First-principles data

clean Ir(111) single-crystal surface, ordered monolayer of the amine C10H6F17N (R-NH2 → RNH2*, R = 1H,1H,2H,2H-perfluorodecyl), areal density 3.14 nm⁻², 2-molecule supercell / optB88-vdW on rev-vdW-DF2 geometries (remark: not checked against measurements; noisy by about 0.05 eV) / work function of the uncoated surface: 5.78 eV